First-principles data

## As2Se3 glass, reaction As-Se + HF → As-F + H-Se of one molecule with one As-Se bond, at one 2.49 Å bond picked for a low transition state, with the attacked As bonded to 3 Se, and the leaving Se to 2 As at an angle of 90° to the bond
PBE0-D3(BJ) on r²SCAN+rVV10 geometries results
remark: barely checked against measurements; a learned potential made the glass; probably about 0.2 eV too low, to judge by coupled cluster on molecules
energy of the transition state with respect to the separated reactants (free molecule and glass): 0.68 eV
activation barrier ΔE‡ referenced to the molecule's most stable precursor state at the bond: 0.92 eV

## zincite (zinc(II) oxide), Rh_Zn, in its lowest form at each charge
DFT-r2SCAN results
remark: not checked against measurements
ΔV_rel (q = +2, EF = EV): 10.7 Å³
relaxation volume of the defect with charge +2, electron chemical potential at the CBM: 14.0 Å³
rate of change of the formation energy with equibiaxial tensile strain in (001), charge +2, Fermi level at the top of the valence band: -181 meV/%
lowest slope of formation energy vs. tensile strain among defect orientations, uniaxial stress along [100], charge +2, Fermi level at the valence band maximum: -84 meV/%
upper limit over orientations of the formation energy vs. tensile strain slope, uniaxial stress along [100], charge +2, Fermi energy at the valence band edge: -29 meV/%